1. As1 In4 N1 P2 [#160]: PW91 theoretical energy of the lowest unoccupied state relative to the highest occupied state 0.000 eV
2. Al2 In1 N3 [#156], neutral Al monovacancy (site 3 of 4), 48-atom cell: WC (remark: doubtful: the moment doesn't fit the electron count, so bands are partly filled on this k-mesh) theoretical largest gap near E_F 0.655 eV, theoretical energy of the lowest unoccupied state relative to the highest occupied state 0.000 eV
3. CsCl-type ScRu, (1 1 0) slab, 6.8 Å film: GGA-PBEsol (remark: doubtful: it includes the strain energy of another functional's geometry) surface energy γ 2.26 J m⁻²
4. cubic SrTiO3 [Pm-3m]: B3LYP theoretical largest gap near E_F 3.582 eV, theoretical energy of the lowest unoccupied state relative to the highest occupied state 3.582 eV; vs experimental value: band gap = 3.2 eV (bulk)
5. Al2 In1 Sb1 Sr1 [#156], (11-20) slab, 9.0 Å film: PBE+D3 (remark: doubtful: it includes the strain energy of another functional's geometry) surface energy γ 0.62 J m⁻²
6. Ag1 Cl6 Cr1 Cs2 [#164], neutral Cs self-interstitial, 30-atom cell: HSE theoretical largest gap near E_F 2.693 eV, theoretical energy of the lowest unoccupied state relative to the highest occupied state 2.693 eV, net spin magnetic moment per cell 10 μ_B, max. atomic spin moment m_s 3.698 μ_B
7. wurtzite AlP [P63mc], Te substituting for P, 6.25% Te: r²SCAN unit-cell parameter a 3.896 Å, c lattice constant 6.387 Å, mean dopant–neighbour distance over the 4 closest atoms 2.675 Å, ΔV/V (per-atom volumes) 2.096 %
8. As1 Ga1 In1 N1 [#156], (11-20) slab, 3.7 Å film: revPBE+D3(BJ) theoretical E_g^dir 1.368 eV
9. ordered TiNiSi0.25Ge0.75 [#215]: PBE0 (remark: doubtful: it includes the strain energy of another functional's geometry) excess enthalpy over a mechanical mixture of F-43m TiNiSi and F-43m TiNiGe 0.089 meV atom⁻¹
10. Co1 Fe4 Ni2 Pt1 [#123], Ga substitutional on Ni (next to 8 Fe and 4 Pt), 1 in 8: GGA-PBE density of states within about 0.4 eV of the Fermi energy 0.816 states/eV per atom, spin polarisation of the electronic states near the Fermi level -39.59 %, net spin magnetic moment per cell 53.7 μ_B, max. atomic spin moment m_s 2.626 μ_B
11. Bi1 Ge1 Sb1 Te4 [#8], freestanding sheet, 1 layer: PBE+rVV10L (remark: doubtful) CBM depth below vacuum 4.86 eV
12. Ga3AlS6 [Cm], (010) surface, 7.3 Å film: optB86b-vdW (remark: doubtful: it includes the strain energy of another functional's geometry) surface energy γ 0.54 J m⁻²